{"formula": "α-cristobalite SiO2(101) with 4.9 single silanols per nm²", "case": "band of the Si-O stretch of OH bonded to Si (mixed with the motion of the slab's own bonds; the lower in wavenumber of 2 such; one mode per cell) at the reacting site before the step Al-O-H* + Hf(NMe2)4 → Al-O-Hf(NMe2)3* + HNMe2 (earlier: AlMe3 monomer binds at O-H and loses Me as CH4, then H2O replaces the grafted group's Me with OH, releasing CH4 (twice)), 1.6 nm² cell", "xc": "rev-vdW-DF2", "remark": "such values missed their lab check in r2SCAN+rVV10", "wave number (harmonic) [cm-1]": 895}